DFT results

According to WC, IrCu (R-3m) (started as C2/m) (remark: doubtful) has an electronic density of states near the Fermi level (within about 0.2 eV) of 1.103 states/eV per atom. According to WC, CoNiGeSi (Pm) (+2% uniaxial strain along [001]) has an electronic density of states near the Fermi level (within about 0.2 eV) of 0.370 states/eV per atom. At the PBEsol level, Hf3ZrC2N2 (Pm) (+1% uniaxial strain along [001], other dimensions held) shows an electronic density of states near the Fermi level (within about 0.2 eV) of 0.251 states/eV per atom, a ΔE vs. the undeformed cell of 1.859 meV per atom and an applied uniaxial stress (σ > 0 for tension) of 5.057 GPa. At the LAK level, RuMoS5 (I4mm) shows an electronic density of states near the Fermi level (within about 0.2 eV) of 0.947 states/eV per atom. At the RPBE level, Ru2Ni2SiGe3 (Pm) (on the lattice of Co2Ni2SiGe3) shows an electronic density of states near the Fermi level (within about 0.2 eV) of 0.282 states/eV per atom. According to r2SCAN+rVV10, Hf2Nb2MoC5 (R-3m) (on the lattice of Ta2Nb2MoC5) has an electronic density of states near the Fermi level (within about 0.2 eV) of 0.285 states/eV per atom. At the PBE+D3(BJ) level, Li2MgSb (P4/mmm) (on the lattice of Li2MgBi) shows an electronic density of states near the Fermi level (within about 0.2 eV) of 0.224 states/eV per atom and a Fermi-surface average of v_F of 8.040 10⁵ m/s. According to LAK, SnSTe (P-3m1) has an electronic density of states near the Fermi level (within about 0.2 eV) of 0.363 states/eV per atom. According to PBEsol, KFe2BiAs (I4mm) has an electronic density of states near the Fermi level (within about 0.2 eV) of 0.529 states/eV per atom, a spin polarisation near the Fermi level of 18.32 % and a largest local magnetic moment (spin contribution) of 1.864 μ_B. According to PBEsol, an ultrathin sheet of WVSe4 (on the lattice of WMoSe4) has an electronic density of states near the Fermi level (within about 0.2 eV) of 0.491 states/eV per atom, a spin polarisation near the Fermi level of -13.80 % and a largest local magnetic moment (spin contribution) of 0.587 μ_B. At the PBE+rVV10L level, ordered Hf1.5Zr0.5N (Amm2) shows an electronic density of states near the Fermi level (within about 0.2 eV) of 0.441 states/eV per atom. According to PBE, CuAl3 (P4/mmm) has an electronic density of states near the Fermi level (within about 0.2 eV) of 0.342 states/eV per atom and a Fermi-surface average of v_F of 9.930 10⁵ m/s. At the PBE level, Zn3Bi2 (Pn-3m) (at 1.5 GPa) (remark: doubtful) shows an electronic density of states near the Fermi level (within about 0.2 eV) of 0.266 states/eV per atom. According to RPBE, ZrTiSiGe (Pm) has an electronic density of states near the Fermi level (within about 0.2 eV) of 0.302 states/eV per atom. At the LDA level, CuSn2 (Cmmm) shows an electronic density of states near the Fermi level (within about 0.2 eV) of 0.420 states/eV per atom. According to PBE, W3Mn3Pt2 (P-6m2) (-1.5% biaxial strain in the (11-20) plane) has an electronic density of states near the Fermi level (within about 0.2 eV) of 0.909 states/eV per atom, a ΔE vs. the undeformed cell of 8.473 meV per atom and an average in-plane normal stress (+ tensile, − compressive) of -6.739 GPa. At the WC level, AuInSn (F-43m) (on the lattice of PtInSn) shows an electronic density of states near the Fermi level (within about 0.2 eV) of 0.294 states/eV per atom and a Fermi-surface average of v_F of 11.27 10⁵ m/s. At the LDA level, YMoSe3 (P3m1) (-0.75% uniaxial strain along [11-20]) shows an electronic density of states near the Fermi level (within about 0.2 eV) of 0.874 states/eV per atom and a largest local magnetic moment (spin contribution) of 0.000 μ_B. At the r2SCAN level, Cr3MnSe4 (P2/m) (+2.4% uniaxial strain along [100]) shows an electronic density of states near the Fermi level (within about 0.2 eV) of 0.693 states/eV per atom, a spin polarisation near the Fermi level of -20.43 % and a largest local magnetic moment (spin contribution) of 4.052 μ_B. At the PW91 level, ordered W0.5Mo0.5 (Cmme) shows an electronic density of states near the Fermi level (within about 0.2 eV) of 0.555 states/eV per atom and a Fermi-surface average of v_F of 7.242 10⁵ m/s. According to r2SCAN, L12 ScIn3 (-1.5% biaxial strain in the (111) plane) has an electronic density of states near the Fermi level (within about 0.2 eV) of 0.473 states/eV per atom, a ΔE vs. the undeformed cell of 4.103 meV per atom and an average in-plane normal stress (+ tensile, − compressive) of -1.829 GPa. At the r2SCAN level, CuGaSi (P4/nmm) shows an electronic density of states near the Fermi level (within about 0.2 eV) of 0.254 states/eV per atom. According to PBEsol, InAlO3 (Pm-3m) (on the lattice of YAlO3) has an electronic density of states near the Fermi level (within about 0.2 eV) of 0.260 states/eV per atom. According to PBE+D3(BJ), AgF2 (P21/c) has an electronic density of states near the Fermi level (within about 0.2 eV) of 0.517 states/eV per atom.